Computed values

HSE06 on r²SCAN+rVV10 geometries gives a suspended 2-cation-layer-thick membrane cut parallel to the (101) plane of polar orthorhombic HfO2 (Pmn2_1) (indexing cell: 3.4 × 5.1 × 3.8 Å, surfaces: bare, face naming: by as-cut polarization) (remark: not checked against measurements; the film left that phase as it relaxed, and what it became depends on the search) a surface excess energy per unit area relative to the parent crystal, averaged over both sides of 1.169 J m⁻², an energy difference E − Em (m: bulk monoclinic P21/c phase) of 1088.9 meV per cation and a ΔE_vac (P+ surface minus P− surface) of 0.00 eV.

harmonic transition-state theory on rev-vdW-DF2 gives the surface reaction CH2NH2* → CH2NH* + H* on the Si-terminated PtSi(011) surface (axes b < a < c) (remark: this method missed its lab check on barriers) a log₁₀ of the forward rate constant kf (s⁻¹) at 200 °C of 4.8, a log₁₀ of the forward rate constant kf (s⁻¹) at 300 °C of 6.2, a log₁₀ of the forward rate constant kf (s⁻¹) at 400 °C of 7.2 and a log₁₀(k_−1/s⁻¹), reverse step, per site with θ = 1 for each reacting adsorbate, T = 300 °C of 0.9.

r²SCAN+rVV10 predicts that phenol adsorbed on hydroxylated α-Al2O3(0001), with 15.3 bridging OH per nm² (coverage 0.73 per nm², intact) has a Bader charge on the adsorbate (net, positive for electron loss) of -0.03 e and an adsorption-induced vacuum level shift of 0.31 eV.

transition-state theory on r²SCAN+rVV10 gives the reaction O-H* + MoCl5 → O-MoCl4* + HCl at a full inhibitor layer of (dimethylamino)trimethylsilane (bound by SiMe3(NMe2) + H* → SiC3H9* + C2H7N; 2.7 per nm²), less one molecule per cell, on amorphous WO3 slab with a surface OH density of 4.1 per nm², modeling the native oxide on tungsten (supercell area 1.46 nm², p_gas = 10 Pa) (remark: not checked against measurements; a product has no bond to the surface, and might desorb; a surface atom is drawn up, over an unknown barrier; from a constrained structure, not a true saddle; may be too low, as electrons probably enter the slab's coarsely sampled conduction band; one patch of a glass that a learned potential made; with estimated vibrations) a log10 of the site-normalised net rate (s⁻¹) at 250 °C, parallel reactions not considered of -6.7, a log10 of the site-normalised net rate (s⁻¹) at 400 °C, parallel reactions not considered of -5.3 and a log10 of the site-normalised net rate (s⁻¹) at 550 °C, parallel reactions not considered of -4.3.